DFT results

r2SCAN+D3(BJ) predicts that Sn3TeSe5 (space group #146) has a theoretical smallest direct gap of 0.803 eV.

r2SCAN+D3(BJ) predicts that TaMoCSe2 (space group #156) has a density of 8.907 g/cm³, a mean distance to the nearest neighbour of 2.358 Å, a lattice constant a of 3.289 Å, a lattice constant c of 8.895 Å and a mean distance from the Mo site to its 3 nearest neighbours of 2.195 Å.

DFT (r2SCAN) gives PdSiGe (space group #31) (remark: without LO-TO splitting) a top optical phonon of 374 cm⁻¹.

vdW-DF-cx gives ordered In0.25Ga0.25Al0.5N (space group #25) a theoretical smallest direct gap of 1.774 eV.

PET-MAD-S 1.6 (machine-learned potential) gives L12 TaCo3 (space group Pm-3m) (+0.75% biaxial strain in the (001) plane) an energy relative to the unstrained cell of 1.563 meV/atom and a mean in-plane stress, positive in tension of 2.903 GPa.

r2SCAN+D3(BJ) gives AgBrCl (space group #11) (under uniaxial strain of +1% in the [010] direction) a volume of 25.7 Å³ per atom.

N12 predicts that AlB2P2As (space group #44) has a longitudinal speed of sound in a polycrystal of 8.312 km/s, a transverse speed of sound in a polycrystal of 5.022 km/s and an elastic Debye temperature of 677.2 K.

SOGGA predicts that In3Ga2AsSb4 (space group R3m) has an energy of formation of -0.05 eV per atom.